Calculations on HfTiIr [Imma] with PET-OMat-S (machine-learned potential) yield an average volume per atom of 17.4 Å³/atom.
Calculations on Y4Ru2Zn2BC [P4/mmm] ((1,1) superlattice) with WC yield a density of states within about 0.4 eV of the Fermi energy of 0.489 states/eV per atom.
Calculations on a 2D form of Sb2S2Te (bilayer, 0° twist, S atop S) with TASK yield a calculated band gap Eg of 1.52 eV.
With r²SCAN+rVV10, we obtain for Ir2CoNi [I-4m2] an average volume per atom of 12.2 Å³/atom.
With r2SCAN, we obtain for Zr2WSiGe [Pmc2_1] ((2,2) superlattice) a density of 8.915 g/cm3, a ⟨dNN⟩ of 2.585 angstrom, a lattice constant a of 3.812 angstrom, a length of lattice vector b of 6.787 angstrom, a c of 6.725 angstrom and a mean nearest-neighbour (NN) distance of silicon for a coordination number of 9 of 2.695 angstrom.
Calculations on YLuNi4Sb2 [P-3m1] ((2,2) superlattice) with r2SCAN yield an E_f of -0.62 eV atom⁻¹.
With LDA, we obtain for Y2CuAgO4 [P-6m2] (1 + 1 superlattice) (remark: doubtful: it includes the strain energy of another functional's geometry) an E_f of -2.57 eV atom⁻¹.
Calculations on a 2D form of Ni3GaTe2 (bilayer, 0° twist, Te atop Te) with r²SCAN+rVV10 yield a density of states within about 0.2 eV of the Fermi energy of 0.586 states/eV per atom and an interlayer binding energy of the bilayer of 0.285 J m-2.
With SOGGA, we obtain for Co4NiPt [Pmn2_1] ((2,2) superlattice) (remark: doubtful: it includes the strain energy of another functional's geometry) an E_f of -0.03 eV atom⁻¹.
Calculations on CaMgPb2P4 [I-4] (1 + 1 superlattice) with PBEsol yield an E_f of -0.12 eV atom⁻¹.
Measurements on YB2 (P6/mmm) find a = 3.3 Å (AlB2 type) and a density of 5.07 g/cm³ (AlB2 type, X-ray density). With r2SCAN, we obtain for AlB2-type YB2 a lattice constant a of 3.300 angstrom, a c of 3.864 angstrom, a density of 5.037 g/cm3, a ⟨dNN⟩ of 2.175 angstrom and a mean nearest-neighbour (NN) distance of yttrium for a coordination number of 12 of 2.713 angstrom.
With r2SCAN, we obtain for Fe3CoPdPt [P2/m] (1 + 1 superlattice) a density of states within about 0.4 eV of the Fermi energy of 0.499 states/eV per atom, a spin polarization near the Fermi level of -51.07 % and a maximum spin magnetic moment on a single atom of 3.102 μ_B.
With MS2, we obtain for TlAlPSb [Pmm2] a calculated band gap Eg of 0.00 eV.
With PET-OMat-S (machine-learned potential), we obtain for TiNbIr2SiGe [P-6m2] ((2,2) superlattice) a C44 of 72.56 GPa, a Poisson's ratio νH in the Hill approximation of 0.316, a vL (polycrystal) of 5.342 km s⁻¹, a polycrystalline shear wave velocity of 2.770 km s⁻¹ and a Debye temperature from elastic constants of 373.0 K.
With MS0, we obtain for Ta4FeP [P4/mcc] (remark: doubtful: it includes the strain energy of another functional's geometry) an E_f of -0.35 eV atom⁻¹.
Calculations on Sc2SeSF2 [P2_1/m] ((2,2) superlattice) with r2SCAN yield a me* of 0.51 m₀.